Computed values

wurtzite AlN, P at an interstitial site, 1×10²⁰ cm⁻³ of defects in the -1 charge state, neglecting phonon-carrier scattering / PBEsol (partly with r2SCAN force constants) + T-matrix and Boltzmann transport (remark: the same calculation in r2SCAN missed its lab check on dopants that give free carriers; the defect's scattering is probably a little low) / mean inverse phonon lifetime at 2 THz from defect-induced force-constant changes alone: 8.9 ns⁻¹ / mean inverse phonon lifetime at 3 THz from defect-induced force-constant changes alone: 190 ns⁻¹ / mean inverse phonon lifetime at 4 THz from defect-induced force-constant changes alone: 200 ns⁻¹ / mean inverse phonon lifetime at 6 THz from defect-induced force-constant changes alone: 180 ns⁻¹ / mean inverse phonon lifetime at 8 THz from defect-induced force-constant changes alone: 190 ns⁻¹ / mean inverse phonon lifetime at 12 THz from defect-induced force-constant changes alone: 150 ns⁻¹